DFT results

r2SCAN+U shifted to the HSE06 gap run on K2Mn(SO4)F3 (Pbcn) finished: refractive index along the a axis at 589 nm = 1.57, index of refraction for b-polarized light (589 nm) = 1.58, real part of the refractive index for E ∥ c at 589 nm = 1.53
r2SCAN run on Ni8ZnSi2 (Immm) finished: Bader partial charge averaged over Ni sites = -0.16 e, Bader partial charge averaged over Zn sites = 0.29 e, Bader partial charge averaged over Si sites = 0.51 e